First-principles data

LAK predicts that BaPtSb (P-6m2) (r2SCAN structure) (remark: without dispersion, so weakly bound layers or chains may lie too far apart) has an a-axis ρ₀λ figure of merit in the constant-mean-free-path approximation of 13.4 ×10⁻¹⁶ Ω m², a resistivity–mean free path product for transport along c, constant-λ approximation of 64.5 ×10⁻¹⁶ Ω m² and a resistivity-mean free path product ρλ in the constant-λ approximation (from the orientationally averaged conductivity) of 18.2 ×10⁻¹⁶ Ω m².